DFT results

Calculations on CsGdS4 (P4/nbm) with r²SCAN yield an E$_f$ of -1.42 eV/atom. Calculations on Sr2CdO2Cl2 (C2/m) with HSEsol yield an E$_f$ of -2.31 eV/atom. With r²SCAN, we obtain for the Sc-Ni compound Sc$_2$Ni (Fd-3m) an E$_f$ of -0.32 eV/atom. With r²SCAN, we obtain for the Mg-Ag-In compound MgAg$_2$In$_3$ (P-4m2) an E$_f$ of -0.09 eV/atom. With r²SCAN, we obtain for the hafnium aluminum nitride Hf$_3$Al$_3$N (Fd-3m) an E$_f$ of -0.87 eV/atom. With HSE, we obtain for the scandium gallium oxide ScGaO$_3$ (P6$_3$cm) an E$_f$ of -2.84 eV/atom. With optB86b-vdW, we obtain for the lead selenide Pb$_2$Se$_3$ (P-3m1) an E$_f$ of -0.28 eV/atom. Calculations on Zn2OSe (I-42d) with r²SCAN yield an E$_f$ of -1.14 eV/atom.